First-principles data

GGA-PBE gives TlCl (space group Fm-3m) (+1.5% uniaxial strain along [001]) a strain energy of 0.681 meV per atom and an applied uniaxial stress (σ > 0 for tension) of 0.458 GPa.

GGA-PBE predicts that AlGa6N7 (space group C2/m) ((100)-plane biaxial strain: +0.5%) has a strain energy of 0.545 meV per atom and a mean in-plane stress σ∥ (positive = tensile) of 1.784 GPa.

GGA-PBEsol predicts that orthorhombic lanthanum scandate (+1.5% strain applied along the [001] axis) has a strain energy of 1.916 meV per atom and an applied uniaxial stress (σ > 0 for tension) of 3.197 GPa.

MEAM (force field) gives wurtzite aluminum nitride (space group P6_3mc) (+2% strain applied along the [0001] axis) a strain energy of 3.204 meV per atom and an applied uniaxial stress (σ > 0 for tension) of 5.017 GPa.